Calculated properties

Calculations on a (100)-oriented surface of monoclinic Bi2In3Sr2 (C2/m) (5.6 Å film) with MS1 yield a DOS near E_F (about ±0.2 eV) of 0.339 states/eV per atom.
With DFT (PBEsol), we obtain for the (11-20) surface of ZrNbCGe (P-3m1) (4.9 Å film) a DOS near E_F (about ±0.2 eV) of 0.795 states/eV per atom.